Computed values

CaIrO3 in Pnma by DFT-r2SCAN -> u_rms(Ca) along a at 298 K 0.073 angstrom, rms displacement of Ca along the b axis at 298 K 0.083 angstrom, rms displacement of Ca along c at 298 K 0.081 angstrom, u_rms(Ir) along a at 298 K 0.052 angstrom, rms displacement of Ir along the b axis at 298 K 0.052 angstrom, rms displacement of Ir along c at 298 K 0.055 angstrom
Ba3Ge2N2 in P21/m by r²SCAN+rVV10 -> square root of the per-axis mean-square displacement (MSD) of Ba at 0 K 0.039 angstrom, square root of the per-axis mean-square displacement (MSD) of Ge at 0 K 0.045 angstrom, square root of the per-axis mean-square displacement (MSD) of N at 0 K 0.066 angstrom
Sr₂(CN₂)F₂ in P-3m1, #164, at 600 K by DFT-r2SCAN -> median phonon mean free path for heat conduction 4.9 nm, median phonon group velocity (heat-carrying modes) 2.7 km/s, median relaxation time τ of the heat carriers 1.8 ps
Ca₂IrAl₃ in P6₃/mmc, #194 by PBEsol + SOC -> unscreened plasma energy ħω_pl 3.0 eV, root-mean-square Fermi velocity 0.36 ×10⁶ m/s, N(E_F) for both spins 0.50 per eV per atom, Eliashberg coupling constant λ 0.37, electron–phonon transport coupling constant λ_tr 0.36, phonon energy at which the cumulative transport electron-phonon coupling reaches half its total 22 meV